hexafluorobutadiene adsorbed on bare GaAs(110), coverage 0.74 per nm², intact / ωB97M-V//r²SCAN+rVV10 (remark: the same calculation in r2SCAN+rVV10 missed its lab check) / adsorption energy (negative if bound): -1.23 eV
Ru(acac)2(CO)2 adsorbed on Al-terminated RuAl(100), acac: acetylacetonate / optB88-vdW//rev-vdW-DF2 (remark: the same calculation in rev-vdW-DF2 missed its lab check) / adsorption energy (negative if bound): -4.86 eV
MgCp2 adsorbed on chlorinated rutile TiO2(110), with 2.6 terminal Cl and 2.6 bridging Cl per nm², coverage 0.87 per nm², intact / HSE06-D3//r²SCAN+rVV10 (remark: not checked against measurements; depends on the slab's thickness) / adsorption energy (negative if bound): -1.15 eV
Ir(hfac)(CO)2 adsorbed on Ir(111) precovered with 1.2 hfac per nm², 1.61 nm² cell, hfac: hexafluoroacetylacetonate / RPBE//rev-vdW-DF2 (remark: the same calculation in rev-vdW-DF2 missed its lab check on clean surfaces) / adsorption energy (negative if bound): -0.49 eV / change in adsorption energy from the clean surface (positive if weaker): -0.42 eV
CH3 adsorbed on Al/Co-terminated CoAl(110) precovered with 14.3 Al per nm², 0.91 nm² cell / RPBE//rev-vdW-DF2 (remark: the same calculation in rev-vdW-DF2 missed its lab check on clean surfaces) / adsorption energy (negative if bound): -2.54 eV / change in adsorption energy from the clean surface (positive if weaker): -0.85 eV
Si3H8 adsorbed on Co/Si-terminated CoSi(100) precovered with 0.6 iPr-dad per nm², 1.56 nm² cell, iPr-dad: 1,4-diisopropyl-1,4-diazabutadiene / RPBE//rev-vdW-DF2 (remark: the same calculation in rev-vdW-DF2 missed its lab check on clean surfaces; an adsorbate has partly split; an adsorbed state may be short-lived; it may split as it lands) / adsorption energy (negative if bound): -1.84 eV
pyridine adsorbed on fluorinated rutile GeO2(110), with 5.6 terminal F and 5.6 bridging F per nm², non-dissociative adsorption, θ = 0.93 nm⁻² / rev-vdW-DF2//r²SCAN+rVV10 (remark: not checked against measurements; the gap nearly closes, so it's sensitive to the cell and method; depends on the slab's thickness) / adsorption energy (negative if bound): -0.56 eV
SiCl4 adsorbed on Si-terminated CoSi2(111) precovered with 3.4 ethylcyclopentadienyl (EtCp) per nm², surface cell area 1.49 nm² / rev-vdW-DF2 (remark: this method missed its lab check on clean surfaces; the layer has a lower arrangement that the search missed) / adsorption energy (negative if bound): -0.37 eV
SiH3(NMe2) adsorbed on α-quartz SiO2(10-10) with 7.6 vicinal silanols per nm², non-dissociative adsorption, θ = 0.76 nm⁻² / HSE06-D3//r²SCAN+rVV10 (remark: the same calculation in r2SCAN+rVV10 missed its lab check) / adsorption energy (negative if bound): -0.77 eV
Sn(NMe2)4 adsorbed on amorphous HfO2 with 6.7 F per nm², coverage 0.84 per nm², intact / RPBE-D3//r²SCAN+rVV10 (remark: not checked against measurements; one small patch, and a learned potential made the glass; the surface is metastable, as it has a lower form) / adsorption energy (negative if bound): -2.36 eV
SiCl3OH adsorbed on Si-terminated tetragonal WSi2(112) precovered with 12.9 O per nm², 1.24 nm² cell / rev-vdW-DF2 (remark: this method missed its lab check on clean surfaces; the surface itself rearranges; it may split as it lands; may include a further rebuilding of the surface) / adsorption energy (negative if bound): -1.09 eV
NH3 adsorbed on Mo(110) precovered with 2.3 (EtCp) per nm², 1.75 nm² cell / optB88-vdW//rev-vdW-DF2 (remark: the same calculation in rev-vdW-DF2 missed its lab check on clean surfaces) / adsorption energy (negative if bound): -0.58 eV
SiH3N(CH3)2 on N(CH3)2-precovered (4.0 nm⁻²) Si-terminated tetragonal MoSi2(112), surface cell area 1.24 nm² / optB88-vdW//rev-vdW-DF2 (remark: the same calculation in rev-vdW-DF2 missed its lab check on clean surfaces) / adsorption energy (negative if bound): -0.52 eV
NF3 adsorbed on the clean Cu2O(111) surface, non-dissociative adsorption, θ = 0.81 nm⁻² / r²SCAN+rVV10 (remark: not checked against measurements; at best metastable, as a reacted form is lower in r2SCAN+rVV10) / adsorption energy (negative if bound): -0.63 eV
SiH2(NEt2)2 adsorbed on amorphous Al2O3 with 7.2 F per nm², non-dissociative adsorption, θ = 0.45 nm⁻² / HSE06-D3//r²SCAN+rVV10 (remark: not checked against measurements; one small patch, and a learned potential made the glass; the surface is metastable, as it has a lower form) / adsorption energy (negative if bound): -1.92 eV
O2 adsorbed on GaN(10-10), with one F on each top Ga and one H on each top N, non-dissociative adsorption, θ = 1.01 nm⁻² / r²SCAN+rVV10 (remark: not checked against measurements; at best metastable, as a reacted form is lower in r2SCAN+rVV10) / adsorption energy (negative if bound): -0.20 eV